First-principles data

Q: What does RPBE give for Co migration by the vacancy mechanism in Ni in Fm-3m (path: the lowest for long-range travel, on Ni's site, paired with a vacancy of Ni) (remark: a rival form or path lies close; this method missed its lab check)?
A: The lowest eigenvalue of the saddle-point elastic dipole tensor relative to the orientation-averaged ground state (positive for lattice expansion) is -0.3 eV, the intermediate principal component of the activation elastic dipole, saddle point minus orientation-averaged ground state (positive if it expands the crystal) is -0.3 eV and the max. principal value of the migration dipole tensor, transition state minus orientational average of the ground state (> 0 for expansion) is 7.3 eV.

Task: estimate the HISS result for substitutional oxygen on the nitrogen site in AlN (net spin 0 μB at charge +1 and 1 μB at charge 0) (remark: one charge is never the lowest (negative U); such values missed their lab check).
Answer: structural relaxation energy of the q = +1 state from the atomic positions of the q = 0 state 1.77 eV, Huang–Rhys factor on the q = +1 potential energy surface, starting from the q = 0 structure 29, effective vibrational quantum ħΩ at charge +1 along the generalized coordinate Q between charge states +1 and 0 58 meV, effective vibrational quantum ħΩ at charge 0 along the generalized coordinate Q between charge states +1 and 0 56 meV and FWHM at 0 K of the luminescence from hole capture by a centre of charge 0 0.80 eV

Q: What does DD-PBE0 on HSE06 geometries give for substitutional tungsten on the hafnium site complexed with the oxygen vacancy in monoclinic HfO2 (charge -2, spin 1, on the O site with 3 Hf at a mean 2.08 Å, about C1 symmetry, nucleus: W with 4 O at 2.06 to 2.18 Å and 2 Hf at 2.75 to 2.77 Å, part of the defect and with the most spin) (remark: transition-metal guests' couplings missed their lab check; the ground state is unsure; the orbital term is left out, and may be large; the isotropic part lacks core polarization)?
A: The anisotropic ¹⁸³W hyperfine coupling constant b (A∥ = a + 2b) is 13.2 MHz.

Q: What does r2SCAN ΔSCF give for boron on the nitrogen site complexed with substitutional silicon on the boron site in hexagonal BN (at the measured lattice, charge -1, atom: N with 2 B at 1.42 to 1.44 Å and 1 Si at 1.69 Å, 1.7 Å from the defect) (remark: such values missed their lab check)?
A: The N 1s BE shift vs. pristine crystal is -1.19 eV, the initial-state component of the nitrogen 1s XPS chemical shift, referenced to the defect-free host is -1.01 eV and the final-state relaxation contribution to the N 1s BE shift from the perfect-lattice value is -0.18 eV.

Q: What does DFT (r2SCAN) give for V_O–F complex near the a-SiO2/a-InGaZnO4 interface (5.6 Å into the amorphous SiO2 from interface 1) (remark: one site in one model; a lower state of another sort isn't counted; not checked against measurements)?
A: The binding energy of F relative to a free F atom (positive if bound), Fermi level at the VBM of amorphous InGaZnO4 is 4.64 eV, the E_bind of F (isolated-atom reference, positive = stable against loss of the atom), EF at mid-gap of amorphous InGaZnO4 is 5.39 eV and the fluorine binding energy (positive when bound, relative to the free atom) for EF at the bottom of the conduction band of amorphous InGaZnO4 is 6.15 eV.

Task: estimate the HSE06 (relaxed in HSE06) result for hydrogen interstitial defect in a-In-Mg-O, In/Mg = 5/1 (mean over sites) (remark: a learned potential made the glass; not checked against measurements).
Answer: lowest one-hop O–O proton transfer barrier, q = +1 0.62 eV

Q: What does rev-vdW-DF2 give for the band of the O-H stretch of weakly hydrogen-bonded OH bonded to Si (the lower in wavenumber of 2 such; one mode per cell) at the reacting site before the step O-H* + Hf(NEt2)4 → O-Hf(NEt2)3* + HNEt2 on (101)-oriented alpha-cristobalite SiO2 with 4.9 Q3 Si-OH surface sites per nm² (1.6 nm² cell) (remark: not checked against measurements)?
A: The infrared band strength per cell for out-of-plane polarisation is 17 km/mol.

Q: What does r2SCAN+rVV10 give for the reaction O(surface) + F2(g) → 2 F(surface) + 1/2 O2(g) on initially clean TiO2-ended tetragonal SrTiO3(001) slab in which 9.9 O nm⁻² have each been replaced by 2 F (1.21 nm² cell) (remark: not checked against measurements; a rebuilt layer, which a real surface needn't reach; the slab may be too thin)?
A: The mean reaction energy between zero coverage and this coverage is -5.27 eV.

Q: What does transition-state theory on ωB97M-V//r2SCAN+rVV10 give for the reaction Fe(CO)5 → Fe(CO)4* + CO (neutral ligand's displacement) on α-Al2O3(0001), hydroxylated, 15.3 bridging OH groups/nm² (1.37 nm² cell) (remark: not checked against measurements)?
A: The decadic logarithm of the rate per available site in 1/s, from the gas phase over the barrier, at 1 Torr and 100 °C is -13.3, the decadic logarithm of the rate per available site in 1/s, from the gas phase over the barrier, at 1 Torr and 200 °C is -10.1, the decadic logarithm of the rate per available site in 1/s, from the gas phase over the barrier, at 1 Torr and 300 °C is -8.0, the decadic logarithm of the rate per available site in 1/s, from the gas phase over the barrier, at 1 Torr and 400 °C is -6.5, the log10[k(100 °C)/s⁻¹], starting from the adsorbed state is -9.1 and the log10[k(200 °C)/s⁻¹], starting from the adsorbed state is -4.3.

Q: What does HISS give for the P_Si–H complex near the Si(001)/HfO2 interface (3.1 Å into the Si from interface 1, the upper (001) face of Si against HfO2) (remark: one site in one model; a metastable level in HSE06; its depth differs with its charge; the same calculation in HSE06 missed its lab check)?
A: The energy of the +1/0 charge transition level above the valence-band maximum of silicon is 0.33 eV.

Task: estimate the hybrid DFT (HSE06) result for gallium on the arsenic site near the interface of Al2O3 on cation-terminated In0.5Ga0.5As(001) (4.7 Å into the In0.5Ga0.5As from interface 2, the lower cation-terminated (001) face of In0.5Ga0.5As against Al2O3, at a site bonded to 2 Ga + 2 In) (remark: one site in one model; not converged with the cell's size; this method missed its lab check).
Answer: effective correlation energy U (negative for negative-U behavior), charge state +1 0.22 eV, effective correlation energy U (negative for negative-U behavior), charge state 0 0.41 eV and effective correlation energy U (negative for negative-U behavior), charge state -1 0.33 eV

Q: What does PBEsol on HSE06 geometries give for substitutional cadmium on the gallium site complexed with the nitrogen vacancy in GaN (charge +1, spin 1/2, about Cs symmetry, nucleus: Cd with 3 N at 2.17 to 2.18 Å, part of the defect and with the most spin) (remark: this charge is never the stable one; the isotropic part lacks core polarization)?
A: The ¹¹¹Cd isotropic hyperfine coupling constant is -365 MHz and the anisotropic ¹¹¹Cd hyperfine coupling constant b (A∥ = a + 2b) is -52.4 MHz.

Q: What does DFT (r2SCAN) give for a freestanding 3.02 nm (0001) film of MoP in #187 (19 atomic layers, both faces Mo-terminated, with 5.5 F atoms/nm² adsorbed in an ordered layer on the top face, 300 K, current along [1-100]) (remark: not checked against measurements)?
A: The conductance per unit width in the ballistic limit is 22.0 G₀/nm, the ballistic electrical conductance divided by cross-section area is 0.564 ×10¹⁵ S/m², the ballistic conductance per area normalized to the bulk value is 0.951, the conductivity ratio σ/σ_bulk assuming equal, constant relaxation times is 0.619 and the ballistic conductance ratio G/G_clean (same crystallographic direction) is 0.973.

Q: What does r2SCAN+rVV10 give for Zn5 cluster adsorbed on clean TiC(100) (unreacted with the surface) (remark: this method missed its lab check)?
A: The energy of the heaped or upright form relative to the flat-lying form is -0.20 eV.

Q: What does r2SCAN ΔSCF give for the nearest metal to an H on metal at an O vacancy holding two H (charge 0) in amorphous In-Ga-Zn-O (In:Ga:Zn = 10:1:1) (remark: not checked against measurements; a learned potential made the glass; some sites include a lasting rearrangement of the glass)?
A: The average In 3d binding energy shift for 10 sites occupied by In, with respect to the In average in the defect-free film is 0.04 eV, the In 3d XPS binding-energy shift from the element's average in the defect-free film (lowest of 10 sites occupied by In) is -0.24 eV, the Eb(In 3d, highest of 10 In sites) − Eb(In 3d, defect-free film mean) is 0.39 eV, the 1-standard-deviation spread of the In 3d XPS chemical shift over the 10 sites at which that atom is indium is 0.24 eV, the average In 3d BE shift for the 3 sites with 4 O and 1 H nearest neighbors (vs. the In mean in the defect-free film) is 0.00 eV and the average In 3d BE shift for the 5 sites with 5 O and 1 H nearest neighbors (vs. the In mean in the defect-free film) is 0.01 eV.

Task: estimate the r2SCAN+rVV10 result for the removal of one surface atom as Ge(g) on clean p(2×2)-reconstructed Ge(100) surface with asymmetric (buckled) dimers after uptake of 9.4 S atoms/nm² (1.28 nm² cell) (remark: not checked against measurements; a rebuilt layer, which a real surface needn't reach; an upper bound).
Answer: lowest removal energy found among the sites, with any ligands supplied by the surface 5.15 eV

Task: estimate the HSE06 on r2SCAN geometries result for an O atom (bonded to 1 In, 1 Ga and 2 Zn; 2.63 Å from the defect) at an O vacancy holding one H (charge -1; as H on metal; the missing O was bonded to 1 Ga and 2 Zn; nearest metals Zn at 1.6 Å, Ga at 1.7 Å, Zn at 2.1 Å, Zn at 3.2 Å and Ga at 3.3 Å) in amorphous In-Ga-Zn-O (In:Ga:Zn = 1:1:2) (remark: such values missed their lab check; a learned potential made the glass; it may ionize in a larger cell; metals trap two of the electrons, and in HSE06 such forms are almost never as stable as charge +1).
Answer: ¹⁷O quadrupolar coupling constant C_Q -2.68 MHz

Q: What does r2SCAN on HSE06 geometries give for Ta on Hf's site next to interstitial O in HfZrO4 in Pc (polar orthorhombic phase, Hf and Zr in alternate (001) planes, charge -2, spin 1/2, about C1 symmetry, nucleus: Zr with 7 O at 2.03 to 2.30 Å, 3.42 Å from the atom with the most spin) (remark: hardly checked against measurements for such a metal; the isotropic part lacks core polarization; in a test radical the isotropic part was over 25% off the all-electron value)?
A: The ⁹¹Zr dipolar hyperfine term T (A∥ = a_iso + 2T) is 0.40 MHz.

Task: estimate the r2SCAN+rVV10 result for a free-standing (011) film of 8 cation layers cut from polar orthorhombic (Pca21) ZrO2 (polar axis c, with 3 H2O taken up on each face and 1 × (H⁺ taken off on the positive face and H⁺ added on the negative face) per 38 Å² cell) (remark: not checked against measurements; some molecules are loosely bound and turn easily; sensitive to the arrangement of H; the k-mesh can miss a band edge).
Answer: χ (P⁺ surface) 1.58 eV

Task: estimate the DFT-PBEsol result for Al2Pt in #225 (fluorite-type structure, in biaxial tension in (111), equal strains in the plane, free along its normal) (remark: past the first instability in r2SCAN).
Answer: in-plane Cauchy stress (σ1 + σ2)/2 under 8% biaxial strain 14.3 GPa, in-plane Cauchy stress (σ1 + σ2)/2 under 10% biaxial strain 17.1 GPa, in-plane Cauchy stress (σ1 + σ2)/2 under 12% biaxial strain 19.4 GPa, in-plane Cauchy stress (σ1 + σ2)/2 under 14% biaxial strain 21.2 GPa, in-plane Cauchy stress (σ1 + σ2)/2 under 16% biaxial strain 22.4 GPa and in-plane Cauchy stress (σ1 + σ2)/2 under 18% biaxial strain 23.1 GPa

Task: estimate the RPBE result for a Si dangling bond (backed by two Si and one Ge, a centre of the Pb family) near the interface of SiO2/Si0.5Ge0.5(001) interface with the Si0.5Ge0.5 strained to Si (0.9 Å into the Si0.5Ge0.5 from interface 1, total charge 0, reaction: Si-Cl + H2O → Si-OH + HCl) (remark: one path at one site in one model; not checked against measurements).
Answer: relative energy of the initial configuration (zero: neutral passivated defect alone + gaseous H2O) 0.84 eV, energy of the activated complex (ref. charge-neutral passivated site alone and free H2O) 1.46 eV and final-state energy relative to the isolated neutral passivated site and gas-phase H2O 1.33 eV

Q: What does rev-vdW-DF2 give for the reaction Cu(cod)* → Cu* + cod* on Al/Cu-terminated θ-CuAl2(101) (cod: 1,5-cyclooctadiene) (remark: this method puts whole depositions too far uphill)?
A: The reaction energy with each species adsorbed separately is 0.05 eV.

Task: estimate the BEEF-vdW on rev-vdW-DF2 geometries result for an ordered monolayer of the alcohol C10H5F17O (R-OH → RO* + ½ H2, R = 1H,1H,2H,2H-perfluorodecyl) on pristine Au(111) (2.29 molecules per nm², 1 per cell) (remark: this kind of calculation missed its lab check; such changes were mostly too negative; without the herringbone reconstruction).
Answer: change in work function after coating (Δφ) 0.53 eV

Q: What does HSE06 on r2SCAN+rVV10 geometries give for antipolar o-Hf0.25Zr0.75O2 (Pbca) with 12.5% Ga cation substitution compensated by 3.12% vacancies on the O sublattice (stress-free, one quasi-random Zr21Hf7Ga4O62 cell) (remark: not checked against measurements; the polar phase is strongly distorted)?
A: The highest occupied level relative to that of the polar Pca2_1 phase, aligned at the anions is -0.03 eV and the anion-aligned conduction band edge, with the polar Pca21 phase's conduction band edge as zero is -0.11 eV.